CoRh2Sr7 (Cmc2_1, #36) (double counting: fixed, bands: pbesol, kelvin: 600) was studied in PBEsol+DMFT at 600 K with a fixed double counting, where its percentage of magnetic-ion-derived states at the poorer edge of the DMFT gap Eg, reported as 0 if Eg is zero or set by a wide band equals 0.00 %. When Al2O3 (phase not stated) is measured, the mean surface energy is 0.905 J/m² (polycrystal). Within r2SCAN, the (1 0 0) facet of Al2O3 (P2/m, #10) (remark: may be polar) is found to have a surface energy of 1.76 J/m2.